α-cristobalite SiO2(101) with 4.9 single silanols per nm², band of the O-H stretch of weakly hydrogen-bonded OH bonded to Si (the lower in wavenumber of 2 such; one mode per cell) at the reacting site before the step O-H* + InMe3 → O-InMe2* + CH4, 1.6 nm² cell by DFT-PBEsol (remark: not checked against measurements) → infrared intensity (per cell, field normal to the surface) 15 km/mol